With rev-vdW-DF2, we obtain for NBrO3 (space group P212121, orthorhombic) a binding energy of chains of 67 meV/Å.